r²SCAN gives rhombohedral Zn2W3O8 (space group R3m) an average volume per atom of 11 Å³ per atom.